First-principles data

The reaction O-H* + O-Y(MeCp)2* → (O)2Y(MeCp)* + MeCpH (later ligand exchange; following O-H* + Y(MeCp)3 → O-Y(MeCp)2* + MeCpH; the grafted Y is bonded to one O and one OH of the surface) on amorphous SiO2 with 4.1 OH per nm² (1.45 nm² cell) was studied in r²SCAN+rVV10 (remark: one patch of a glass that a learned potential made), where its energy of the slab's highest occupied state with respect to vacuum after reaction and desorption of any gaseous byproduct equals -6.19 eV, its energy of the slab's lowest unoccupied state relative to the vacuum level after reaction and removal of any gas-phase product equals -2.25 eV and its change in slab dipole per cell along the outward normal from before to after the step, once any volatile product has left equals 0.51 e Å.